Calculated properties

ωB97X-D3(BJ) gives the transition state for the gas-phase ligand-exchange reaction NiCl2 + SiH(CH3)3 → NiHCl + SiCl(CH3)3 (on the triplet surface) a distance between the Ni and Cl atoms of the bond being broken of 2.21 angstrom, a MBO of the breaking Ni–Cl bond of 0.68, a distance between the Si and H atoms of the bond being broken of 1.77 angstrom, a MBO of the breaking Si–H bond of 0.40, a length of the forming Ni–H bond of 1.57 angstrom and a forming-bond Ni-H Mayer BO of 0.55.